Calculated properties

When a thin (100)-oriented layer of InAlO3 (about 10 Å thick (on the ordered crystal's own axes), with S for the outermost O) is calculated with DFT-HSE06, the theoretical direct band gap is 2.800 eV. When the (11-20) surface of Cu3Al4 in R3m (6.8 Å film) is calculated with DFT-HSE06 (remark: doubtful), the density of states within about 0.2 eV of the Fermi energy is 0.371 states/eV per atom. We ran DFT-HSE06 on Ag replacing Pt in PtNi2Cu5 in Pbam (1 in 4) and found that its density of states within about 0.4 eV of the Fermi energy is 0.355 states/eV per atom. When Sn replacing Pt (site 1 of 2) in Pt2Al in Pnma (1 in 16) is calculated with DFT-HSE06, the density of states within about 0.4 eV of the Fermi energy is 0.221 states/eV per atom. We ran LAK on H replacing O (6-fold site) in Ba3SrNb2O9 in P-3m1 (1 in 18) (remark: doubtful: the moment doesn't fit the electron count, so bands are partly filled on this k-mesh) and found that its total spin magnetic moment of the cell is 0.501 μ_B and its maximum local spin moment is 0.202 μ_B. When a neutral Ga vacancy in Sc3GaO in P6_3/mmc (30-atom cell, from the pure elements) is calculated with DFT-PBEsol, the formation enthalpy is 4.1 eV. We ran DFT-r2SCAN on the (10-11) surface of PtPd2Te6 in R-3 (11.3 Å film) and found that its electron work function is 4.9 eV. We ran r²SCAN+SOC on the (110) surface of Mg4Sc3Ag in P4/mmm (9.8 Å film) (remark: doubtful: it includes the strain energy of another functional's geometry) and found that its surface energy σ is 1.1 J/m^2. We ran DFT-PBEsol on the (110) surface of K2Li2SnTe4 in Fmm2 (4.3 Å film) and found that its mean NN distance is 2.916 Å, its vertical distance between the film's topmost and bottommost nuclei is 3.122 Å and its smallest interatomic separation is 2.749 Å. We ran BEEF-vdW on the (010) surface of nickel arsenic sulfide in Pca2_1 (11.2 Å film) and found that its density of states within about 0.2 eV of the Fermi energy is 0.609 states/eV per atom. When Ni replacing Hf (4-fold site) in Hf3Ge2 in P4/mbm (1 in 18) is calculated with optB88-vdW (remark: doubtful: it includes the strain energy of another functional's geometry), the substitution energy E_sub is 1.5 eV. When HfGeN2O in Cc is calculated with SG4, the average high-frequency dielectric constant is 4.124 and the orientationally averaged refractive index in the long-wavelength limit is 2.031. We ran DFT-PBEsol on RuRh2Pt in I-4m2 and found that its density of states within about 0.2 eV of the Fermi energy is 1.180 states/eV per atom, its Fermi velocity averaged over the Fermi surface is 4.482 10⁵ m/s, its polycrystalline shear modulus in the Voigt-Reuss-Hill approximation is 179.2 GPa, its Hill-averaged Young's modulus is 450.4 GPa, its elastic stiffness constant C11 is 489.6 GPa and its elastic stiffness constant C12 is 216.7 GPa. We ran DFT-HSE06 on the (100) surface of HfNb2N in P4/nmm (9.7 Å film) and found that its theoretical band gap is 0.0 eV. We ran DFT-r2SCAN on the (11-20) surface of vanadium aluminum carbide in R3m (7.2 Å film) and found that its density of states within about 0.2 eV of the Fermi energy is 0.570 states/eV per atom. We ran DFT-PBEsol on the (11-20) surface of Cd3S2Te in P3m1 (8.5 Å film) and found that its E_vac − E_CBM is 4.2 eV.